DFT results

* amorphous Hf0.7Y0.3O1.85 on 4H-SiC: r2SCAN with hybrid band edges (remark: a learned potential made the glass; this method failed a lab check: barrier for electrons) electron barrier 0.724 eV
* yttrium contact to aluminum arsenide (110): r2SCAN with HSE06 band edges (remark: this method failed a lab check: a barrier's change between two contacts on one III–V crystal; this method failed a lab check: a barrier's change between two nitrides or other such compounds on Si or Ge) electron barrier 0.46 eV, hole barrier 1.54 eV
* HfGa2 on Ga2AsP(110): r2SCAN with HSE06 band edges (remark: this method failed its lab check) electron barrier 0.94 eV, hole barrier 0.87 eV
* cubic tantalum nitride (100)/strontium hydride bromide (001) interface: r2SCAN+rVV10 with HSE06 band edges (remark: this method failed a lab check: a barrier's change between two metals on one substrate) electron barrier 0.71 eV, hole barrier 4.07 eV
* aluminum(001)/beryllium oxide (10−10) (wurtzite structure): r2SCAN+rVV10 with HSE06 band edges electron barrier 4.25 eV
* TaNi3(001)/aluminum fluoride (10-11) interface: r2SCAN+rVV10 with HSE06 band edges (remark: this method failed a lab check: a barrier's change between two metals on one substrate) electron barrier 3.97 eV, hole barrier 6.78 eV
* molybdenum mononitride contact to indium phosphide (110): r2SCAN with HSE06 band edges (remark: this method failed a lab check: a barrier's change between two contacts on one III–V crystal; this method failed a lab check: a barrier's change between two nitrides or other such compounds on Si or Ge) electron barrier 0.34 eV, hole barrier 1.00 eV
* ScNi contact to diamond(100): r2SCAN with HSE06 band edges (remark: this method failed its lab check) electron barrier 3.94 eV, hole barrier 1.36 eV